Computed values

Calculations on IrF/IrSi(011) (b < a < c setting, Si-terminated) with 5.1 F/nm² preadsorbed (surface cell area 1.57 nm²) with rev-vdW-DF2 (remark: the surface itself rearranges) yield a minimum adsorbate–surface Ir–Si distance of 2.33 Å, a nearest-neighbor distance from adsorbate Ir to surface Ir of 2.57 Å and an adsorbate Ir–F bond length of 1.90 Å.